Computed values

- Ga2NbSbO8 (Cm): PBE0 theoretical band gap 5.1 eV